compound, symmetry, case, method, remark, result
hydrogen interstitial near the heterointerface of an amorphous HfO2 film on amorphous In2O3, -, "0.6 Å from interface 1 in a-In2O3, bonded to 1 O for q = +1 and to 2 Hf + 1 In for q = -1", hybrid DFT (HSE06), one site in one model; one charge is only metastable; its depth differs with its charge; this method missed its lab check, transition level above valence band of amorphous HfO2 (+1/-1) 3.56 eV; transition level below conduction band of amorphous HfO2 (+1/-1) 2.00 eV
gaseous NtBu, -, name: tert-butylnitrene, binary-encounter-Bethe (BEB) theory on G0W0 levels//ωB97X-D3(BJ), not checked against measurements, "electron-impact ionization rate coefficient (Maxwellian electrons, kT = 2 eV) 1.7e-16 m³/s; electron-impact ionization rate coefficient (Maxwellian electrons, kT = 3 eV) 1.8e-15 m³/s; electron-impact ionization rate coefficient (Maxwellian electrons, kT = 5 eV) 1.4e-14 m³/s; electron-impact ionization rate coefficient (Maxwellian electrons, kT = 10 eV) 8.2e-14 m³/s"
amorphous gallium zinc oxide with an atomic Ga:Zn ratio of 1:2, -, "O atom (bonded to 2 Ga and 1 Zn; 2.84 Å from the defect) at an O vacancy holding one H (charge +1; as H on metal; the missing O was bonded to 2 Ga and 1 Zn; nearest metals Ga at 2.1 Å, Zn at 2.3 Å, Ga at 2.4 Å, Ga at 3.0 Å and Zn at 3.2 Å)", HSE06 on r²SCAN geometries, such values missed their lab check; a learned potential made the glass; includes a lasting rearrangement of the glass, quadrupole coupling C_Q of ¹⁷O 4.29 MHz
Si self-diffusion along the Σ3 (111)[1-10] symmetric tilt grain boundary in diamond-cubic Si, -, with charge 0, DFT (PBEsol), not checked against measurements, formation energy of the Si vacancy 3.48 eV; formation energy of the Si self-interstitial 2.89 eV
"zinc-blende ZnS(110), with one H2S for each top Zn, a third of them split into SH and H", -, "band of the S-H stretch of weakly hydrogen-bonded SH2 bonded to Zn (the 4th highest in wavenumber of 4 such; one mode per cell), 1.2 nm² cell", rev-vdW-DF2, not checked against measurements, "infrared intensity (per cell, field normal to the surface) 13 km/mol"
GaN, -, "Sc–F complex (ScGa–FN), charge +2, atom: F with 1 Sc at 2.09 Å and 3 Ga at 2.19 to 2.31 Å, part of the defect", HSE06 ΔSCF on r²SCAN geometries, "such values missed their lab check, which had only other elements", core-level F 1s binding-energy shift (relative to F on N's site at charge +2) 0.54 eV
gaseous Ru(cyclo[CHCHCHCHN])(Si(OH)3), -, -, ωB97M-V//ωB97X-D3(BJ), -, energy of the triplet relative to the singlet 51.0 kJ/mol
a 4-atom Pt cluster on monolayer MoTe2, -, unreacted with the surface, r²SCAN+rVV10, this method missed its lab check, energy of the heaped or upright form less the flat-lying form -0.88 eV
single Cu adatom at an A step (with a square microfacet) of Au(111), -, -, RPBE, the same calculation in r2SCAN+rVV10 missed its lab check on metal adatoms, "adsorption energy at the step's foot, from the free atom (negative if bound) -2.725 eV"
"Ge(110), with one H on each top Ge atom", -, "etch step (*Ge)(*GeH)2Ge(OCH3) + HF(g) → (*Ge)(*GeH)GeF(OCH3) + *GeH2 (HF breaking the Ge-Ge chain bond), 1.36 nm² cell", transition-state theory on RPBE//r²SCAN+rVV10, r2SCAN+rVV10 missed its lab check on barriers, "log10 of the rate of crossing the barrier in s⁻¹ (from the gas at 1 Torr, per free site, 25 °C) -29.2; log10 of the rate of crossing the barrier in s⁻¹ (from the gas at 1 Torr, per free site, 250 °C) -15.4; log10 of the rate of crossing the barrier in s⁻¹ (from the gas at 1 Torr, per free site, 600 °C) -8.0; log10 of the rate constant of crossing the barrier in s⁻¹ (from the adsorbed state, 25 °C) -21.8"
4H-SiC, P63mc, "Ga on Si's site next to Mg on Si's site, 4H polytype, charge -1, spin 1, on the hexagonal site of Si and the quasi-cubic site of Si, about C1 symmetry, nucleus: Si with 4 C at 1.85 to 1.89 Å, 3.76 Å from the atom with the most spin", DD-PBE0 on HSE06 geometries, the ground state is unsure; the isotropic part lacks core polarization, isotropic ²⁹Si hyperfine coupling a 12.9 MHz; axial ²⁹Si hyperfine coupling b (A∥ = a + 2b) 0.27 MHz
gas-phase dissociative electron attachment e⁻ + Mg(EtCp)(NH2) → Mg(EtCp) + NH2⁻, -, -, B2GP-PLYP-D3(BJ)//ωB97X-D3(BJ), not checked against measurements, thermochemical threshold energy at 0 K 2.90 eV
a single B adatom on Mo(100), -, -, DFT (PBEsol), -, distance to the nearest Mo atom (at its lowest site) 2.22 Å; height above the clean surface's outermost atom (at its lowest site) 0.73 Å; Bader charge (at its lowest site) -0.84 e; magnitude of its Hirshfeld spin moment (at its lowest site) 0.00 μB
bare W(110) slab, -, "intact adsorbed PH3, at a coverage of 0.88/nm²", r²SCAN on r²SCAN+rVV10 geometries, "at best metastable, as a reacted form is lower", work function with the adsorbate 4.38 eV
Ti atom inserted into amorphous Ta50C25N25, -, "relaxation started from the biggest holes in the network, averaged over sites", RPBE on r²SCAN geometries, "the same calculation in r2SCAN missed its lab check; a learned potential made the glass; a lower path may be missing; the glass settled further at some sites; an estimate, as the glass settled further at some sites; single hops understate the barrier to diffusion", solution energy at the easiest hop's saddle (against bulk Ti) 0.89 eV
amorphous indium gallium oxide with an atomic In:Ga ratio of 2:1, -, "In atom (bonded to 5 O; 2.78 Å from the defect) at interstitial H (charge -1; as H on metal; nearest metals Ga at 1.7 Å, In at 2.2 Å, In at 2.8 Å, Ga at 2.9 Å and Ga at 3.1 Å)", HSE06 on r²SCAN geometries, "such values missed their lab check, which had only other elements; a learned potential made the glass; the structure isn't a minimum in HSE06; usually not the lowest form at this charge; the sign means little, as η is near 1", quadrupole coupling C_Q of ¹¹⁵In 247 MHz
amorphous In-Ga-Zn oxide (In:Ga:Zn = 2:3:1), -, "O atom (of a hydroxyl; neighbours In at 2.11 Å (which has 5 O), In at 2.46 Å (6 O), In at 2.51 Å (5 O); H at 0.977 Å; 0.98 Å from the defect) at interstitial H (charge -1; as a hydroxyl; nearest metals In at 2.6 Å, Ga at 2.8 Å, In at 2.9 Å, Ga at 3.0 Å and In at 3.1 Å)", LAK on r²SCAN geometries, "such values missed their lab check; a learned potential made the glass; metals trap two of the electrons, and in HSE06 such forms are almost never as stable as charge +1; includes a lasting rearrangement of the glass; the sign means little, as η is near 1", quadrupole coupling C_Q of ¹⁷O -5.36 MHz; field-gradient asymmetry η 0.87
monoclinic HfO2, #14, "vacancy–Zr complex (VO–ZrHf), charge +1, spin 1/2, on the O site with 3 Hf at a mean 2.08 Å, about C1 symmetry, nucleus: Zr with 6 O at 2.03 to 2.24 Å, part of the defect and with the most spin", hybrid DFT (HSE06), -, quadrupole coupling eQVzz/h of ⁹¹Zr -55.7 MHz; field-gradient asymmetry η 0.45; net spin on the atom (in its Voronoi cell) 0.291 electrons; net s spin on the atom (in its PAW sphere) 0.026 electrons; net p spin on the atom (in its PAW sphere) 0.008 electrons; net d spin on the atom (in its PAW sphere) 0.102 electrons
amorphous In-Ga-Zn-O (In:Ga:Zn = 4:1:1), -, "Ga atom (bonded to 4 O at 1.84 to 1.87 Å), no defects, quench #7", r²SCAN with semicore states, such values missed their lab check; a learned potential made the glass, quadrupole coupling C_Q of ⁷¹Ga -19.8 MHz
GaSb, F-43m, "under a constant hydrostatic pressure of 4 GPa, in tension along [111], other stresses relaxed, stress and strain counted from the hydrostatic state", RPBE, -, true tensile stress (at 1% tensile strain) 0.95 GPa; true tensile stress (at 2.5% tensile strain) 2.38 GPa; true tensile stress (at 5% tensile strain) 4.62 GPa; true tensile stress (at 7.5% tensile strain) 6.63 GPa; true tensile stress (at 10% tensile strain) 8.37 GPa; true tensile stress (at 12.5% tensile strain) 9.77 GPa
clean rutile SnO2(110) slab, -, "ordered monolayer of the amine C18H39N (R-NH2 → RNH2*, R = octadecyl), 2-molecule cell, 4.66 molecules/nm²", r²SCAN+rVV10 on rev-vdW-DF2 geometries, not checked against measurements; sensitive to the slab's thickness; not every molecule is bonded to the surface, "reaction energy per molecule (from the uncoated surface and the gas, negative if favourable) -2.85 eV"
the aqueous reaction H3PO4 + SiF3(OAl(OH)2(H2O)) → SiF3(OP(O)(OH)2) + Al(OH)3(H2O), -, "undissociated molecules at 1 mol/L in pure water, no explicit solvent", ωB97M-V/SMD//B3LYP-D4, checked against only a few measurements, Gibbs energy of reaction at 25 °C 51.6 kJ/mol; electronic energy of reaction 59.3 kJ/mol
gaseous SeMe(NHtBu), -, name: (tert-butylamido)(methyl)selenium, CCSD(T)//ωB97X-D3(BJ), not checked against measurements, vertical ionization energy 8.26 eV
"initially bare Nb(110), after adsorbing 4.3 S per nm²", -, "reaction S(g) → S(surface), 0.92 nm² cell", r²SCAN+rVV10, this method missed its lab check, mean reaction energy (from zero up to this coverage) -6.85 eV